DFT results

At the DFT-r2SCAN level, Y2MgPt4Zn3 [P-4m2] shows an enthalpy of formation of -0.88 eV/atom.
At the DFT-r2SCAN level, Nb2VFe [P4/mmm] shows a per-atom electron population of the occupied Nb(4d) states of 4.4, a barycentre of the filled part of the Nb 4d band referenced to the Fermi energy of -2.20 eV, a per-atom electron population of the occupied V(3d) states of 3.9, a barycentre of the filled part of the V 3d band referenced to the Fermi energy of -1.42 eV, a per-atom electron population of the occupied Fe(3d) states of 6.8 and a barycentre of the filled part of the Fe 3d band referenced to the Fermi energy of -2.15 eV.
According to DFT-r2SCAN, YAlWO6 [P-31c] has a bulk elastic modulus of 171 GPa.
At the r2SCAN+U level, LiBaFeF6 [P312] shows a ΘCW of -1.3 K.